DFT results

compound	system	theory	remark	¹¹⁵In NQCC (C_Q) [MHz]
amorphous InGaZnO4 with a low mass density of 4.75 g cm⁻³	In atom (bonded to 5 O; 2.54 Å from the defect) at an O vacancy (charge +2; the missing O was bonded to 2 In and 1 Ga; nearest metals Ga at 1.7 Å, In at 2.5 Å, In at 2.7 Å, Zn at 3.1 Å and In at 3.4 Å)	HSE06 on r²SCAN geometries	such values missed their lab check, which had only other elements; a learned potential made the glass	423